We ran HSE06 hybrid DFT on interstitial Fe in wurtzite GaN (P63mc) (charge +3, spin 5/2, about C3v symmetry, nucleus: Ga with 4 N at 1.88 to 2.06 Å and 1 Fe at 2.54 Å, 2.54 Å from the atom with the most spin, mean of 3 alike) and found that its site spin magnetisation (Voronoi-cell integration) is -0.005 electrons, its local s-channel spin population (PAW-sphere projection) is -0.002 electrons, its integrated p spin density inside the atomic PAW sphere is -0.009 electrons and its d-orbital spin population in the atom's PAW sphere is 0.008 electrons.
We ran DD-PBE0 on HSE06 geometries on Ge on Si's site next to interstitial Si in diamond cubic Si (Fd-3m) (charge +1, spin 1/2, about Cs symmetry, nucleus: Si with 4 Si at 2.35 to 2.38 Å, 3.06 Å from the atom with the most spin, mean of 2 alike) (remark: this charge is never the stable one) and found that its site spin magnetisation (Voronoi-cell integration) is 0.022 electrons.
When B incorporated on the Si sublattice adjacent to P incorporated on the Si sublattice in beta-N₄Si₃ (charge -1, spin 1/2, about C1 symmetry, nucleus: Si with 4 N at 1.73 to 1.74 Å, 4.89 Å from the atom with the most spin) is calculated with DD-PBE0 on HSE06 geometries (remark: this charge is never the stable one), the site spin magnetisation (Voronoi-cell integration) is 0.009 electrons.
When O incorporated on the C sublattice adjacent to the O interstitial in 4H-CSi (4H polytype, charge +1, spin 1/2, on the hexagonal site of C, about Cs symmetry, nucleus: Si with 4 C at 1.86 to 1.89 Å, 2.97 Å from the atom with the most spin, mean of 2 alike) is calculated with HSE06 hybrid DFT (remark: this charge is never the stable one), the site spin magnetisation (Voronoi-cell integration) is 0.017 electrons, the local s-channel spin population (PAW-sphere projection) is 0.003 electrons, the integrated p spin density inside the atomic PAW sphere is 0.003 electrons and the d-orbital spin population in the atom's PAW sphere is 0.004 electrons.